DFT results

r²SCAN+rVV10 predicts that the reaction O-Si(nPr)(OMe)2* + H2O → O-Si(OH)(OMe)2* + C3H8 (co-reactant's ligand exchange; following O-H* + Si(nPr)(OMe)3 → O-Si(nPr)(OMe)2* + MeOH; the grafted Si is bonded to one O of the surface) on α-cristobalite SiO2(101) surface with a single-silanol density of 4.9 nm⁻² (lateral cell area of 1.63 nm²) has a Bader charge of reacting Si (TS) of 3.26 e, a Bader charge of reacting C (TS) of -0.62 e, a Bader charge of reacting O (TS) of -1.31 e and a Bader charge of reacting H (TS) of 0.42 e.
r²SCAN+rVV10 gives the etch step (*N)2(*NH)Si(NH2) + HF(g) → (*N)2SiF(NH2)···*NH2 (HF adding across the Si-N back bond (to *NH)) on NH2/NH-terminated β-Si3N4(0001) (6.0 and 6.0 nm⁻², respectively) (A = 1.50 nm² per surface cell) (remark: the saddle covers only part of the step) a q_Bader(Si, reacting atom) at the TS of 3.21 e, a q_Bader(N, reacting atom) at the TS of -1.83 e, a q_Bader(F, reacting atom) at the TS of -0.84 e and a q_Bader(H, reacting atom) at the TS of 0.51 e.